HO2⁻-mediated oxidation of the Si-Si bond of SiF3-SiF3 (cluster model for Si) in water, 3 more waters included explicitly, 1 mol dm⁻³ etchant, oxidation proceeds stepwise by ωB97M-V/SMD//B3LYP-D4 (remark: this method missed its lab check; the change with temperature is unreliable) -> Gibbs energy of activation at 80 °C taken as the largest increase from the reactants or any preceding minimum 33.5 kJ mol⁻¹, log10 of the Eyring rate constant per bond (s⁻¹) at 80 °C and 1 M etchant 7.9